First-principles data

compound & theory & principal component of the electric field gradient at the zinc site [×10²¹ V/m²] & zinc electric field gradient (EFG) asymmetry parameter & abs(C$_{Q}$) for Zn [MHz] & max. NQR freq. (Zn) [MHz] & principal component of the electric field gradient at the selenium site [×10²¹ V/m²] & selenium electric field gradient (EFG) asymmetry parameter \\
\hline
pyrite-type zinc diselenide & r²SCAN & 0.56 & 0.00 & 1.65 & 0.496 & 48.7 & 0.00 \\